GaInAu2O6 (#15) by r2SCAN -> absolute value of eQV_zz/h at the gallium nucleus 37.4 MHz, position of the highest-frequency peak in the gallium NQR spectrum 18.7 MHz
Zn3Pt2Ca2 (#12) by r2SCAN -> n(Pt 5d) per atom summed over filled states 9.5, mean energy of the filled platinum 5d states measured from the Fermi level -3.30 eV, n(Zn 3d) per atom summed over filled states 10, mean energy of the filled zinc 3d states measured from the Fermi level -7.33 eV